First-principles data

Formula  Space group  Case  Theory  Remark  Result  lab value
titanium monoantimonide on germanium (110)  -  -  r2SCAN with HSE06 band edges  this method failed its lab check  hole Schottky barrier 0.16 eV  -
KVO3  Pbcm  -  r2SCAN0  -  formation energy -2.54 eV per atom  formation enthalpy -1170 kJ/mol (orthorhombic)
Ba2GeO4  No. 14  Ge-site Fe  r2SCAN with HSE06 band edges  further charges may be stable  E(+2/+1) - E_VBM 1.35 eV  -
Ni16Mn6P7  No. 225  -  r2SCAN + SOC  -  magnetic anisotropy constant K -0.26 MJ/m³; MCA energy -0.086 meV per magnetic atom  -
Sn4AuPd3Y2  No. 115  -  r2SCAN  -  K/μ 6.06  -
AuCu3S2  No. 166  -  r2SCAN  -  magnitude of the Au quadrupole coupling constant 660 MHz; highest pure quadrupole resonance frequency of gold 330 MHz  -
TiLu2O5  No. 62  neutral Ti vacancy, Ti-rich growth conditions  r2SCAN  -  energy of formation with atoms fixed at their unrelaxed positions 16.14 eV; change in net magnetic moment 2 Bohr magnetons  -
Pd9MnCr2  No. 123  -  r2SCAN + SOC  -  Cr orbital moment for magnetization along the c axis 0.020 Bohr magnetons; Mn orbital moment for magnetization along the c axis 0.016 Bohr magnetons; orbital moment μL of Cr with magnetisation parallel to [110] 0.019 Bohr magnetons; orbital moment μL of Mn with magnetisation parallel to [110] 0.015 Bohr magnetons  -
AlCuOTe  No. 129  -  r2SCAN  -  calculated energy gap including spin-orbit interaction 0.00 eV  -
ZrSc5C4  No. 12  -  r2SCAN  -  hull distance 20 meV/atom; cohesive energy (E_coh) 6.29 eV per atom; N(EF) 0.19 per eV per atom; bare Sommerfeld coefficient 4.5 mJ/(mol K²)  -
Y2IrCu2  C2/m  193Ir Mössbauer spectrum  r2SCAN  -  electric quadrupole splitting at the iridium nucleus -3.11 mm/s; iridium electric field gradient (Vzz) -18.9 ×10²¹ V/m²; EFG asymmetry parameter η at the Ir site 0.63  -
V6BaSe8  No. 148  -  r2SCAN + SOC  -  magnetic anisotropy constant K 0.47 MJ/m³; MCA energy 0.16 meV per magnetic atom  -